First-principles data

Mo3Al in Pm-3n, B migration by the interstitial mechanism, at the highest saddle for diffusion in three dimensions, B next to 3 Mo and 2 Al | r2SCAN meta-GGA | lower vibrational energy ħω of B perpendicular to the migration path (host atoms fixed) 52 meV | higher vibrational energy ħω of B perpendicular to the migration path (host atoms fixed) 94 meV
neutral aqueous hydrolysis of Ge(OH)F2–SiH3 (a cluster mimicking SiGe) at the Ge–Si bond, 3 further explicit waters, in pure water, associative path | LC-ωPBE-D3(BJ)/SMD//B3LYP-D4 (remark: this method missed its lab check; ωB97M-V's barriers for Ge and SiGe are far above those from measured etch rates) | effective activation Gibbs energy at 25 °C (maximum rise above the lowest preceding minimum, reactants included) 194.2 kJ mol⁻¹ | log₁₀(k_TST/s⁻¹) per bond (pure H₂O, 25 °C) -21.2